Computed values

compound, symmetry, system, functional, result
tetragonal MgHgPbSiP₄, I4̄, -, mBJ, hole effective mass (harmonic mean over directions) 0.421 mₑ
tetragonal Mg₂IrSi₂, P4/mbm, "neutral silicon antisite on the magnesium site, 40-atom host supercell", HSE12s, density of states N(E) averaged over approximately E_F ± 0.4 eV 0.153 states/eV per atom